CoPd2 in Immm, +1.5% biaxial strain in the (001) plane | MS-B86bl | net magnetization: 0.89 μB/atom
CoTa in Pm-3m | DFT-PBEsol (remark: not the ground state) | density of electronic states g(E) within roughly 0.2 eV on either side of the Fermi level: 1.231 states/eV per atom | ⟨vF⟩: 2.527 10⁵ m/s | DOS spin polarization near EF: -8.19 % | Voigt–Reuss–Hill shear modulus: 23.11 GPa | E_VRH: 66.29 GPa | elastic constant C11: 171.1 GPa
Bi2Ir2O7 in Fd-3m | DFT-PBEsol | density of electronic states g(E) within roughly 0.4 eV on either side of the Fermi level: 0.341 states/eV per atom
Hf4AuC2As in P-6m2 | PET-OMat-S (machine-learned potential) | incompressibility: 163 GPa